Q: What does r²SCAN+rVV10 give for one Ar atom in Si₄O₅N₂ glass (transition state at the bottleneck of one cell, in a ring of 6 Si, 3 N and 3 O atoms, centered 2.01 Å from the nearest atom of the unperturbed glass, shortest contact Ar–O 2.62 Å) (remark: a learned potential made the glass)?
A: The QTAIM charge of Ar is -0.03 e, the largest atomic displacement u_max (glass atoms only) is 0.65 Å and the glass-network distortion energy ΔE_dist is 0.64 eV.